Simulation summary

According to r2SCAN meta-GGA, the calcium aluminum nitride Ca3Al2N4 in C2/m has an electron effective mass for density of states calculations of 0.41 m₀, an effective density of states for electrons at room temperature of 6.6e+18 cm^-3, an energy separation between the two lowest conduction bands of 1.94 eV, a hole effective mass mh* of 1.3 m₀, a density of states effective mass of holes of 3.6 m₀ and a hole effective density of states (Nv) at room temperature of 1.7e+20 cm^-3.

According to r2SCAN meta-GGA, SrOs2F11 in I4/mcm has a total magnetic moment per atom of 0.36 μB per atom.